First-principles data

- AlN, pair made of C incorporated on the N sublattice and Y incorporated on the Al sublattice (C$_{N}$–Y$_{Al}$): HSE06 pair binding energy for C$_{N}^{3+}$ + Y$_{Al}^{0}$ -> (C$_{N}$-Y$_{Al}$)$^{3+}$ (isolated defects minus complex) 1.45 eV, pair binding energy for C$_{N}^{0}$ + Y$_{Al}^{0}$ -> (C$_{N}$-Y$_{Al}$)$^{0}$ (isolated defects minus complex) 0.63 eV, pair binding energy for C$_{N}^{-}$ + Y$_{Al}^{0}$ -> (C$_{N}$-Y$_{Al}$)$^{-}$ (isolated defects minus complex) -0.17 eV
- rhombohedral perovskite AlLaO$_3$, pair made of N incorporated on the O sublattice and N incorporated on the O sublattice (N$_{O}$–N$_{O}$): HSE06 pair binding energy for neutral defects (isolated defects minus complex) 1.07 eV
- β-N$_4$Si$_3$, O interstitial migration, -2 charge state: r2SCAN ΔE$_m$ ([0 0 1] direction) 0.56 eV, upper-bound migration barrier for 3D percolation 2.56 eV
- Sc$_2$Se$_3$ [C2/m], Se monovacancy (V$_{Se}$), Wyckoff site 4i, x = 0.26, y = 0, z = 0.75: HSE06 (remark: further charges may be stable) E(2+/+) - E$_{VBM}$ 1.35 eV, E$_{CBM}$ - E(2+/+) 0.05 eV, E(+/0) - E$_{VBM}$ 1.39 eV, E$_{CBM}$ - E(+/0) 0.01 eV
- MgSeO4 [Cmcm], Cu on Mg's site: HSE06 E(+/0) - E$_{VBM}$ 0.20 eV, E$_{CBM}$ - E(+/0) 5.14 eV, E(0/−) - E$_{VBM}$ 4.18 eV, E$_{CBM}$ - E(0/−) 1.16 eV
- Mg$_3$SeTe$_2$ (0 1 0) [Cc], Mg termination above MgTeSe, from the bulk band edges: HSE06 E$_{vac}$ − E$_{VBM}$ 6.28 eV
- Zn$_{0.75}$Mn$_{0.25}$S [F$\bar{4}$3m], chemically disordered alloy: HSE06 calculated bandgap 3.17 eV
- BiMg$_2$O$_6$P [Pnma], Al incorporated on the Mg sublattice (Al$_{Mg}$), Wyck. 4c, x/a = 0.4, y/b = 0.25, z/c = 0.19: r²SCAN with HSE06 band edges (remark: further charges may be stable) E(+/0) - E$_{VBM}$ 3.90 eV, E$_{CBM}$ - E(+/0) 1.18 eV
- RbCrO3Cl [P21/c], (100) surface, ending in Cl over CrO: r2SCAN displacement of surface chlorine atoms away from the middle of the slab 0.01 Å
- Ba$_3$V$_{1.8}$Nb$_{0.2}$O$_8$ [R$\bar{3}$m], chemically disordered alloy: HSE06 calculated band gap including spin-orbit coupling 5.40 eV, calculated smallest direct gap 5.62 eV, calculated bandgap bowing coefficient b 0.98 eV
- GeSb$_2$Te$_4$ [R3m], F incorporated on the Te sublattice (F$_{Te}$), under growth conditions most conducive to the defect, on the 3a site at (0, 0, 0.44): r²SCAN+rVV10 with HSE06 band edges (remark: further charges may be stable) E$_{form}$ at the VBM (q = +1) 1.37 eV, E$_{form}$ at the VBM (q = -1) 1.49 eV
- AsSiTe$_3$ [R$\bar{3}$], H in an interstitial position (H$_{i}$), growth conditions giving the lowest defect formation energy: r²SCAN+rVV10 with HSE06 band edges formation energy with the Fermi level at midgap 1.15 eV